formula; symmetry; theory; reciprocal of the direction-averaged inverse hole effective mass [m0]; formation energy referenced to the Cm phases of HfTiSnS6 and ZrTiSnS6 [meV atom⁻¹]
HfZrTi2Sn2S12; P1; r2SCAN+D3(BJ); 0.900; 0.138